Computed values

PET-OMat-S (machine-learned potential) predicts that Gd₂Co₂Pb₅Si (space group Amm2) (remark: doubtful: the cell and its end members may not have kept one structure) has a formation energy referenced to the I4mm phases of GdCoSi₃ and GdCoPb₃ of 81.80 meV per atom.